DFT results

RuCo$_{3}$ (P$\bar{6}$m2, hexagonal), neutral antisite Ru on the Co sublattice (next to 9 Co and 3 Ru), calculated in a cell of 36 atoms
functional: r2SCAN+rVV10
density of states within about 0.4 eV of the Fermi energy: 0.987 states/eV per atom
near-E$_{F}$ spin polarization: -28.28 %
total magnetic moment per cell: 45.48 Bohr magnetons
maximum site-projected spin moment: 1.938 Bohr magnetons

FeZn2Al6 (P31m), Li substituting for Zn, 1 in 12
functional: r2SCAN meta-GGA
density of states within about 0.4 eV of the Fermi energy: 0.395 states/eV per atom